{"compound": "VCrO₄", "space_group": "Cmcm", "system": "on the lattice of CrPO4", "method": "DFT-PBEsol", "net magnetic moment μ [Bohr magnetons per atom]": 0.5}
{"compound": "Fe₃TiO₆", "space_group": "R3", "system": "-1% biaxial strain in the (0001) plane", "method": "DFT-PBE", "net magnetic moment μ [Bohr magnetons per atom]": 0.4}
{"compound": "MnCdTe2", "space_group": "R3m", "system": "spins alternating (0001) planes", "method": "DFT-PBEsol", "net magnetic moment μ [Bohr magnetons per atom]": 0.0}
{"compound": "VTiO₄", "space_group": "I4̄m2", "method": "DFT-PBEsol", "net magnetic moment μ [Bohr magnetons per atom]": 0.2}
{"compound": "MnS₂", "space_group": "Pa3̄", "system": "spins ferromagnetic", "method": "DFT-PBEsol", "net magnetic moment μ [Bohr magnetons per atom]": 0.3}
{"compound": "VInBa₂O₆", "space_group": "P3̄m1", "method": "DFT-r2SCAN", "net magnetic moment μ [Bohr magnetons per atom]": 0.0}
{"compound": "AgCrP2Se6", "system": "sheet", "method": "DFT-PBEsol", "net magnetic moment μ [Bohr magnetons per atom]": 0.3}
{"compound": "CoSrNO₂", "space_group": "P4/mmm", "system": "+0.8% uniaxial strain along [110]", "method": "DFT-PBEsol", "net magnetic moment μ [Bohr magnetons per atom]": 0.1}